Simulation summary

We ran Boltzmann equation in PET-OMat, on a structure that the potential relaxed and DFT didn't on MgNiO2 (P4/mmm, No. 123) (temperature: 300, grain: 20) and found that its mean lattice thermal conductivity κ_L at room temperature (BTE, machine learning potential) is 31.95 W/m-K, its largest eigenvalue of the κ_l tensor at room temperature (MLIP + BTE) is 32.85 W/m-K, its LTC in the most thermally resistive direction at room temperature from the phonon Boltzmann equation with MLIP force constants is 30.16 W/m-K, its lattice thermal conductivity anisotropy ratio κ_max/κ_min at room temperature (BTE, machine-learned potential) is 1.09, its Tr(κ_L)/3 of the isotope-pure crystal at room temperature from the phonon Boltzmann equation with an ML interatomic potential is 33.16 W/m-K and its average phonon broadening relative to mode frequency at room temperature from the BTE with a machine-learning force field is 1.57 %.
When MgZnAsBr (P-3m1, No. 164) is calculated with DFT (r2SCAN), the enthalpy of formation is -0.9 eV per atom.
When a TlNbI3Br2Cl(1 0 1) slab (Cc, No. 9) is calculated with r2SCAN+rVV10, the surface formation energy is 0.2 J m⁻².
We ran r2SCAN+rVV10 on a Sn3TeSe2(3 0 1) slab (Pnma, No. 62) (remark: perhaps lowered by a distortion) and found that its surface formation energy is 0.3 J m⁻².
We ran hybrid DFT (HSE06) on NiPd4O5 (P42/m, No. 84) (temperature: 300) and found that its relative weight of the four-phonon channel in the scattering of phonons that carry heat, from HSE06-based Boltzmann transport at room temperature is 9.4 %, its phonon MFP at 50% of cumulative κ_L at room temperature from the HSE06 Boltzmann transport equation is 225.9 nm and its increase in lattice thermal conductivity on isotopic purification at room temperature (HSE06) is 9.2 %.
When Sr2GaTaO6 (I4/m) is calculated with Meep, on r2SCAN with the gap of HSE06, the wire-grid PER at 193 nm is 18.5 dB and the transmission of the wire grid at 193 nm is 10 %.
We ran HSE06+D3 on SrBi2O4 (C2/c, No. 15) and found that its enthalpy of formation is -1.7 eV per atom.
We ran DFT (r2SCAN) on Ir3Sn3Ge4 (Im-3m, No. 229) and found that its net magnetic moment μ is 0.0 μB/atom.
We ran DFT (r2SCAN) on a CaPb5(0 1 0) slab (Cmmm, No. 65) and found that its surface formation energy is 0.4 J m⁻².
We ran Boltzmann equation in PET-OMat, on a structure that the potential relaxed and DFT didn't on Ba3Yb2Co2N4 (Pccn) (temperature: 300) and found that its relative coherence contribution to the lattice thermal conductivity at room temperature (BTE, machine-learned potential) is 13.09 %, its Γ_4ph/Γ_total of heat-carrying modes (300 K, BTE, ML potential) is 9.1 %, its κ-weighted median phonon MFP (MLIP, BTE, 300 K) is 30.5 nm, its lattice thermal conductivity κ_a at room temperature (Boltzmann transport, ML potential) is 1.27 W/m-K, its κ_L along b at room temperature (BTE, MLIP) is 1.62 W/m-K and its κ_L,c(300 K) from MLIP + phonon BTE is 1.77 W/m-K.
When Li2AuAlSb2 (I-42d) is calculated with hybrid DFT (HSE06), the calculated bandgap energy is 0.7 eV.
We ran r2SCAN+rVV10 on MgZn2As2 (P-3m1, No. 164) and found that its bulk modulus K is 72 GPa.
When Zr (R-3m) is calculated with r2SCAN+D4, the density is 6.48 g/cc, the decomposition energy ΔE_d (compound minus competing phases) is 54 meV per atom and the density of states at the Fermi level is 1.29 per eV per atom. Experiment gives Zr (α, hcp, P63/mmc) a density of 6.5 g/cm³ (298 K).
We ran Boltzmann transport at a constant relaxation time (r2SCAN's bands fitted to HSE06's, with spin-orbit coupling) on sodium phosphide (Fm-3m, No. 225) (temperature: 600, bands: hse06, doping: 21) and found that its maximum p-type power factor at 600 K (τ = 10 fs) is 77.1 μW/(cm K²), its p-type PF_max (best axis, 600 K, τ = 10 fs) is 77.1 μW/(cm K²) and its best-to-worst-axis S²σ ratio at 600 K, at the hole concentration that maximizes the best-axis S²σ is 1.0.
We ran DFT (r2SCAN) on Ru2Ir3 (R-3m, No. 166) and found that its reflectivity at 58.4 nm (TDDFT) is 33.3 %, its reflectivity at 30.4 nm (TDDFT) is 2.07 %, its TD-DFT optical penetration depth δ_p at λ = 58.4 nm is 3.5 nm and its TD-DFT optical penetration depth δ_p at λ = 30.4 nm is 14.9 nm.
We ran DFT (r2SCAN) on an ordered SnTe0.2S0.8(1 0 0) slab (Pnma, No. 62) and found that its surface formation energy is 0.1 J m⁻².